DFT results

a free-standing (001) film of 6 cation layers cut from polar orthorhombic (Pca21) ZrO2, polar axis c, at -1.5% biaxial strain, with 1 × (OH⁻ added on the positive face and H⁺ added on the negative face) per 26 Å² cell | PBEsol on r2SCAN+rVV10 geometries (remark: not checked against measurements; rough, as the bare film leaves this phase) | reaction energy relative to the bare film per pair of charges added to the surfaces, with uptake of H<sub>2</sub>O (negative if favorable) -0.569 eV
a free-standing (101) film of 8 cation layers cut from polar orthorhombic (Pca21) HfO2, polar axis c, 1×2 cell, with 1 × (O²⁻ added on the positive face and O²⁻ taken off on the negative face) per 73 Å² cell | r2SCAN+rVV10 (remark: not checked against measurements; the bare film is only metastable) | per-pair energy of adding charges to the surfaces of the bare film (negative means energetically favourable) -1.831 eV | change in ionization potential relative to the bare film (from the bulk VBM, averaged over both surfaces) 0.09 eV
freestanding (110)-oriented tetragonal Hf<sub>0.5</sub>Zr<sub>0.5</sub>O<sub>2</sub> (P42/nmc) thin film with a thickness of 6 cation layers, indices in the a, b, c = 3.6, 3.6, 5.2 Å setting, Hf/Zr alternating plane by plane, after adsorption of 1 HCl per side per 26 Å² cell | r2SCAN on r2SCAN+rVV10 geometries (remark: not checked against measurements; the bare film is only metastable; it may have no barrier to the lower form; only metastable) | average adsorption energy E<sub>ads</sub> per HCl molecule, referenced to the clean slab (negative if favourable) -1.710 eV